DFT results

crystal, space group, case, method, result
CuS, F-43m, "wavelength: 1240, thickness: 200", r2SCAN, colour coordinate a* -5; colour coordinate b* 63; chroma in the L*a*b* color space 63; planar-surface α_s 24 %; light transmittance τ_v of a layer of thickness 200 nm under daylight illumination 1 %; width of the photon-energy range with indefinite permittivity 0.00 eV
YbNiH3, Pm-3m, "wavelength: 633, thickness: 10", r2SCAN, colour coordinate a* -6; colour coordinate b* -8; chroma in the L*a*b* color space 10; planar-surface α_s 47 %; light transmittance τ_v of a layer of thickness 10 nm under daylight illumination 52 %; width of the photon-energy range with indefinite permittivity 0.00 eV
SrZrSe2, P4/mmm, "wavelength: 633, thickness: 10", PBEsol, colour coordinate a* 32; colour coordinate b* -9; chroma in the L*a*b* color space 33; planar-surface α_s 46 %; light transmittance τ_v of a layer of thickness 10 nm under daylight illumination 82 %; width of the photon-energy range with indefinite permittivity 0.00 eV
Li3Mg2Pd3Ge3, P3m1, "wavelength: 532, thickness: 10", PBEsol, colour coordinate a* 7; colour coordinate b* 57; chroma in the L*a*b* color space 57; planar-surface α_s 27 %; light transmittance τ_v of a layer of thickness 10 nm under daylight illumination 73 %; width of the photon-energy range with indefinite permittivity 0.00 eV